Computed values

## hcp Cu, under -1.2% of biaxial strain in the (0001) plane
LDA (VWN) results
remark: doubtful
density of states within about 0.4 eV of the Fermi energy: 0.314 states/eV per atom

## WNbS2Te2 (P3m1, #156), Ta replacing Nb, 25% Ta
vdW-DF-cx results
remark: doubtful: the cells may differ in a second way, such as a distortion that only some of them made, so their differences needn't come from the stated change
density of states within about 0.4 eV of the Fermi energy: 0.431 states/eV per atom

## ScVB4 (Pmmm), neutral B vacancy (site 2 of 2), 24-atom cell
GGA-PBE results
density of states within about 0.4 eV of the Fermi energy: 0.333 states/eV per atom

## Si5C (I-4m2, #119)
BLYP results
density of states within about 0.4 eV of the Fermi energy: 0.054 states/eV per atom